Calculated properties

Formula & Symmetry & Functional & Result \\
\hline
Y2PtAu & P21/m & r2SCAN & states at the Fermi level per eV per atom of its element (Y 4d) 0.74; states at the Fermi level per eV per atom of its element (Pt 5d) 0.097; states at the Fermi level per eV per atom of its element (Au 5d) 0.039 \\
Y3Zn9In2 & Immm & r2SCAN & states at the Fermi level per eV per atom of its element (Y 4d) 0.91; states at the Fermi level per eV per atom of its element (Zn 3d) 0.010; states at the Fermi level per eV per atom of its element (In 5s) 0.040; states at the Fermi level per eV per atom of its element (In 5p) 0.33 \\
HfNi15Si4 & P4/mmm & r2SCAN & states at the Fermi level per eV per atom of its element (Hf 5d) 0.090; states at the Fermi level per eV per atom of its element (Ni 3d) 0.55; states at the Fermi level per eV per atom of its element (Si 3p) 0.12 \\
VRh6Al & P4/mmm & r2SCAN & states at the Fermi level per eV per atom of its element (V 3d) 0.71; states at the Fermi level per eV per atom of its element (Rh 4d) 0.65; states at the Fermi level per eV per atom of its element (Al 3p) 0.077 \\
LaIr3 & R-3m & r2SCAN & states at the Fermi level per eV per atom of its element (La 5d) 0.27; states at the Fermi level per eV per atom of its element (La 4f) 0.065; states at the Fermi level per eV per atom of its element (Ir 5d) 0.87 \\
Zr4GeAs & P4/mcc & r2SCAN & states at the Fermi level per eV per atom of its element (Zr 4d) 0.41; states at the Fermi level per eV per atom of its element (Ge 4s) 0.006; states at the Fermi level per eV per atom of its element (Ge 4p) 0.073; states at the Fermi level per eV per atom of its element (As 4s) 0.008; states at the Fermi level per eV per atom of its element (As 4p) 0.090 \\
La2MgNi2 & Immm & r2SCAN & states at the Fermi level per eV per atom of its element (La 5d) 1.08; states at the Fermi level per eV per atom of its element (La 4f) 0.099; states at the Fermi level per eV per atom of its element (Ni 3d) 0.54 \\
Sc3Nb2WC6 & C2/m & r2SCAN & states at the Fermi level per eV per atom of its element (Sc 3d) 0.14; states at the Fermi level per eV per atom of its element (Nb 4d) 0.28; states at the Fermi level per eV per atom of its element (W 5d) 0.37; states at the Fermi level per eV per atom of its element (C 2p) 0.16 \\
ScTiP & Pnma & r2SCAN & states at the Fermi level per eV per atom of its element (Sc 3d) 0.52; states at the Fermi level per eV per atom of its element (Ti 3d) 0.68; states at the Fermi level per eV per atom of its element (P 3p) 0.050 \\
Sc2MgRh5B2 & P4/mbm & r2SCAN & states at the Fermi level per eV per atom of its element (Sc 3d) 0.48; states at the Fermi level per eV per atom of its element (Rh 4d) 0.35; states at the Fermi level per eV per atom of its element (B 2p) 0.21 \\
VCo3Ni12 & P4/mmm & r2SCAN & states at the Fermi level per eV per atom of its element (V 3d) 0.84; states at the Fermi level per eV per atom of its element (Co 3d) 1.46; states at the Fermi level per eV per atom of its element (Ni 3d) 1.00 \\
Ti2Rh & Cmcm & r2SCAN & states at the Fermi level per eV per atom of its element (Ti 3d) 0.81; states at the Fermi level per eV per atom of its element (Rh 4d) 0.35 \\
VS4At & P-1 & r²SCAN+rVV10 & states at the Fermi level per eV per atom of its element (V 3d) 0.81; states at the Fermi level per eV per atom of its element (S 3p) 0.066; states at the Fermi level per eV per atom of its element (At 6p) 0.26 \\
ZrZn11 & I4_1/amd & r2SCAN & states at the Fermi level per eV per atom of its element (Zr 4d) 1.12; states at the Fermi level per eV per atom of its element (Zn 3d) 0.006 \\
Ca6Pt2Ag & Immm & r2SCAN & states at the Fermi level per eV per atom of its element (Ca 3d) 0.43; states at the Fermi level per eV per atom of its element (Pt 5d) 0.12; states at the Fermi level per eV per atom of its element (Ag 4d) 0.039 \\
Mg6PdSb2 & P-62m & r2SCAN & states at the Fermi level per eV per atom of its element (Pd 4d) 0.064; states at the Fermi level per eV per atom of its element (Sb 5s) 0.018; states at the Fermi level per eV per atom of its element (Sb 5p) 0.64 \\